DFT results

According to harmonic transition-state theory on rev-vdW-DF2, the reaction SiH₃N(CH₃)₂* → N(CH₃)₂* + SiH₃* on Si-terminated Mo₃Si(110) precovered with 3.7 PF₃ per nm² (simulation cell of 1.35 nm² in the surface plane) (remark: this method missed its lab check on clean surfaces' barriers; may be too fast, as any rise to the separated fragments isn't counted) has a common logarithm of the reaction probability per surface collision from the gas phase at 300 °C, layer blocking not included of -5.7. According to harmonic transition-state theory on r2SCAN+rVV10//rev-vdW-DF2, the reaction HCOOH* → HCO* + OH* on Rh(111) precovered with 1.9 (MeCp) per nm² (simulation cell of 1.57 nm² in the surface plane) (remark: the same calculation in rev-vdW-DF2 missed its lab check on clean surfaces' barriers; any barrier to entering the layer is left out; the slab's lower magnetic state isn't used) has a common logarithm of the reaction probability per surface collision from the gas phase at 300 °C, layer blocking not included of -0.3. According to harmonic transition-state theory on RPBE//rev-vdW-DF2, the reaction SiH(CH3)3* → Si(CH3)3* + H* on Mo(110) precovered with 10.7 Si per nm² (1.12 nm² cell) (remark: may be too fast, as any rise to the separated fragments isn't counted) has a log₁₀ of the surface reaction probability per collision from the gas phase at 300 °C of -8.0. According to harmonic transition-state theory on optB88-vdW//rev-vdW-DF2, the reaction SiH2Cl2* → SiH2Cl* + Cl* on Si-terminated TaSi2(10-12) precovered with 15.7 F per nm² (1.53 nm² cell) (remark: the same calculation in rev-vdW-DF2 missed its lab check on clean surfaces' barriers; the layer has a lower arrangement that the search missed; the surface itself rearranges; counts from the reactant's rearranged layer; the top may be too high, as its layer is in a higher form than the reactant's; the search may have missed a lower arrangement of the layer; may include a further rebuilding of the surface) has a common logarithm of the reaction probability per surface collision from the gas phase at 300 °C, layer blocking not included of -27.2. According to harmonic transition-state theory on r2SCAN+rVV10//rev-vdW-DF2, the decomposition of surface-bound (CH₃)₃CNH₂ to surface-bound CH₃C(CH₂)(CH₃)NH₂ and H on Ru(0001) with 11.8 coadsorbed F atoms per nm² (simulation cell of 1.02 nm² in the surface plane) (remark: the same calculation in rev-vdW-DF2 missed its lab check on clean surfaces' barriers; the barrier may be too high, as the path starts above the reactants' lowest state; any barrier to entering the layer is left out; may be too fast, as any rise to the separated fragments isn't counted) has a common logarithm of the reaction probability per surface collision from the gas phase at 300 °C, layer blocking not included of 0.0. According to harmonic transition-state theory on rev-vdW-DF2, Rh(CH₂CHCH₂)(CO)₂(ads) → Rh(CH₂CHCH)(CO)₂(ads) + H(ads) on Si-terminated RhSi(011), MnP structure with axes b < a < c, at an Rh precoverage of 20.2 nm⁻² (simulation cell of 1.58 nm² in the surface plane) (remark: this method missed its lab check on clean surfaces' barriers; the barrier may be too high, as the path starts above the reactants' lowest state; may be too fast, as any rise to the separated fragments isn't counted) has a log₁₀ of the surface reaction probability per collision from the gas phase at 300 °C of 0.0. According to harmonic transition-state theory on optB88-vdW//rev-vdW-DF2, the decomposition of Co(CO)₃(NO)* to Co(CO)₂(NO)* + CO* on Cl-covered Co/Si-terminated CoSi(100) at 6.8 Cl/nm² (simulation cell of 1.17 nm² in the surface plane) (remark: the same calculation in rev-vdW-DF2 missed its lab check on clean surfaces' barriers; the surface itself rearranges; the layer rearranges into a higher form than its reference, and a lower one may exist; may be too fast, as any rise to the separated fragments isn't counted) has a common logarithm of the reaction probability per surface collision from the gas phase at 300 °C, layer blocking not included of -3.1. At the harmonic transition-state theory on optB88-vdW//rev-vdW-DF2 level, the reaction Cu(hfac)(cod)* → Cu(hfac)* + cod* on Al-terminated θ-CuAl2(001) precovered with 15.9 Al per nm² (1.83 nm² cell, cod: 1,5-cyclooctadiene, hfac: hexafluoroacetylacetonate) (remark: the same calculation in rev-vdW-DF2 missed its lab check on clean surfaces' barriers; the saddle has no imaginary mode on a rigid slab; the surface itself rearranges; may be too fast, as any rise to the separated fragments isn't counted) shows a log₁₀ of the surface reaction probability per collision from the gas phase at 300 °C of 0.0. At the harmonic transition-state theory on optB88-vdW//rev-vdW-DF2 level, the reaction Ir(cod)(Cp)* → Ir(cyclo[CCHCHCHCH])(cod)* + H* on Ir(211) precovered with 7.7 O per nm² (1.82 nm² cell, cod: 1,5-cyclooctadiene) (remark: the same calculation in rev-vdW-DF2 missed its lab check on clean surfaces' barriers; the barrier may be too low, as DFT didn't follow the whole path; any barrier to entering the layer is left out; may be too fast, as any rise to the separated fragments isn't counted) shows a common logarithm of the reaction probability per surface collision from the gas phase at 300 °C, layer blocking not included of 0.0. According to harmonic transition-state theory on RPBE//rev-vdW-DF2, Si₂Cl₆* → 2 SiCl₃* over the (111) face of C54-structured TiSi₂, Si-terminated and bearing 3.7 N(CH₃)₂ per nm² (simulation cell of 1.36 nm² in the surface plane) (remark: only an estimate, as no saddle converged; may be too fast, as any rise to the separated fragments isn't counted) has a common logarithm of the reaction probability per surface collision from the gas phase at 300 °C, layer blocking not included of -25.8. According to harmonic transition-state theory on RPBE//rev-vdW-DF2, the reaction Co(CO)₃(NO)* → Co(CO)₂(NO)* + CO* on Si-terminated CoSi₂(111) precovered with 3.6 CO per nm² (simulation cell of 1.12 nm² in the surface plane) (remark: any barrier to entering the layer is left out; may be too fast, as any rise to the separated fragments isn't counted) has a common logarithm of the reaction probability per surface collision from the gas phase at 300 °C, layer blocking not included of -18.3. At the harmonic transition-state theory on r2SCAN+rVV10//rev-vdW-DF2 level, the elementary step SiH₃N(CH₃)₂* → N(CH₃)₂* + SiH₃* on the Si-terminated tetragonal MoSi₂(112) slab bearing 8.1 Cl per nm² (simulation cell of 1.24 nm² in the surface plane) (remark: the same calculation in rev-vdW-DF2 missed its lab check on clean surfaces' barriers; the layer has a lower arrangement that the search missed; the surface itself rearranges; the layer rearranges into a higher form than its reference, and a lower one may exist; may include a further rebuilding of the surface; may be too fast, as any rise to the separated fragments isn't counted) shows a common logarithm of the reaction probability per surface collision from the gas phase at 300 °C, layer blocking not included of -32.5.